Calculated properties

* gaseous Hf(allyl)(NMe2)3⁻, doublet, anion of: (allyl)tris(dimethylamido)hafnium: ωB97X-D3(BJ) zero-point energy 8.410 eV
* gaseous AsMe2(OiPr)⁺, doublet, cation of: isopropoxydimethylarsine: ωB97X-D3(BJ) zero-point energy 4.725 eV
* gaseous W(CO)5(NMe3)⁺, doublet, cation of: pentacarbonyl(trimethylamine)tungsten: ωB97X-D3(BJ) zero-point energy 4.512 eV
* gaseous WCl5(thf)⁺, singlet, cation of: pentachloro(tetrahydrofuran)tungsten: ωB97X-D3(BJ) zero-point energy 3.488 eV
* gaseous Ti(NCO)(NMe2)3⁺, doublet, cation of: tris(dimethylamido)(isocyanato)titanium: ωB97X-D3(BJ) zero-point energy 7.070 eV
* gaseous CoCp(PMe3)⁺, quartet, cation of: (cyclopentadienyl)(trimethylphosphine)cobalt: ωB97X-D3(BJ) zero-point energy 5.458 eV
* gaseous CoCp(NMe3)⁻, quartet, in loosely held pieces, anion of: (cyclopentadienyl)(trimethylamine)cobalt: ωB97X-D3(BJ) (remark: the ion is at best metastable) zero-point energy 5.521 eV
* gaseous LaCp2H, name: bis(cyclopentadienyl)hydridolanthanum: ωB97X-D3(BJ) zero-point energy 4.699 eV
* gaseous MoF5(hmds)⁺, doublet, cation of: (bis(trimethylsilyl)amido)pentafluoromolybdenum: ωB97X-D3(BJ) (remark: the ion is at best metastable) zero-point energy 6.629 eV
* gaseous ScH(iPr)2⁺, doublet, cation of: hydridodiisopropylscandium: ωB97X-D3(BJ) zero-point energy 5.119 eV
* gaseous Ti(OtBu)4⁻, doublet, anion of: tetrakis(tert-butoxo)titanium: ωB97X-D3(BJ) zero-point energy 13.676 eV
* gaseous HfCl4(NCMe)⁻, doublet, rearranged, anion of: (acetonitrile)tetrachlorohafnium: ωB97X-D3(BJ) zero-point energy 1.383 eV